First-principles data

wurtzite AlN in P63mc, Hf on Al's site next to Sc on Al's site, charge -1, spin 1, about Cs symmetry, nucleus: Al with 4 N at 1.80 to 1.91 Å, 3.2 Å from the atom with the most spin, mean of 2 alike; PBEsol on HSE06 geometries; ²⁷Al nuclear quadrupole coupling constant (NQCC) -4.20 MHz; ∫(ρ↑ − ρ↓) dV over the atom's Voronoi cell 0.016 electrons